First-principles data

Formula; Case; Method; Remark; Result
Mg solute atom at a CSL interface of Mo(110) and Ru(0001); one solute atom per 1.05 nm², matched at 15:16 surface cells, rotated by 24.7°, Ru strained by 3% and 0.9%; r²SCAN; "this method missed its lab check; an idealized interface, with no sites tried inside the Ru"; "Rice-Wang change in the work of separation per solute atom (negative if embrittling) (solute on the Mo fracture surface) -0.90 eV; change in the work of separation per area (solute on the Mo fracture surface) -0.14 J/m²"
Ni at the Σ3 (111)[1-10] symmetric tilt grain boundary in bcc W; one solute atom per 0.70 nm²; GGA-PBEsol; only its sign in r2SCAN was checked against measurements; Rice-Wang change in the work of separation per solute atom (negative if embrittling) (solute at its most stable site on either fracture surface) 0.15 eV
H solute at the Σ13 (510)/[001] symmetrical tilt grain boundary of bcc Mo; one solute atom per 0.76 nm²; GGA-PBEsol; only its sign in r2SCAN was checked against measurements; Rice-Wang change in the work of separation per solute atom (negative if embrittling) (solute at its most stable site on either fracture surface) -0.28 eV
titanium at the coincidence-lattice interface of rhodium (111) with the nitrogen-terminated (111) face of TiN; one solute atom per 1.00 nm², matched at 16:13 surface cells, rotated by 13.9°, TiN strained by -0.4% and -0.4%; GGA-PBEsol; "the same calculation in r2SCAN missed its lab check; an idealized interface, with no sites tried inside the TiN"; Rice-Wang change in the work of separation per solute atom (negative if embrittling) (solute on the Rh fracture surface) 1.16 eV
substitutional Sb on Si sites at the Σ11 (113)[1-10] symmetric tilt grain boundary of fluorite-type NiSi2; one solute atom per 0.72 nm²; RPBE; not checked against measurements; Rice-Wang change in the work of separation per solute atom (negative if embrittling) (solute at its most stable site on either fracture surface) -0.87 eV
interstitial C at the Σ9 (221)[1-10] symmetric tilt grain boundary in CsCl-type RuAl; one solute atom per 0.80 nm²; GGA-PBEsol; not checked against measurements; Rice-Wang change in the work of separation per solute atom (negative if embrittling) (solute left where the cleavage finds it) -0.61 eV
Ir (fcc) sigma-9 (114)[1-10] symmetric tilt boundary containing F; one solute atom per 1.25 nm²; RPBE; "only its sign in r2SCAN was checked against measurements; the parted cell's thin grains changed as it relaxed"; Rice-Wang change in the work of separation per solute atom (negative if embrittling) (solute at its most stable site on either fracture surface) -3.15 eV
C replacing Si at the coincidence heterointerface of CoSi(001) in the B20 structure and the Ti-terminated (111) face of TiN; one solute atom per 1.15 nm², matched at 6:15 surface cells, rotated by 0°, TiN strained by 1.5% and -2.4%; GGA-PBEsol; "the same calculation in r2SCAN missed its lab check; an idealized interface, with no sites tried inside the TiN; the interface was relaxed in a higher electronic state; the conductor would break within itself first"; Rice-Wang change in the work of separation per solute atom (negative if embrittling) (solute on the TiN fracture surface) 1.15 eV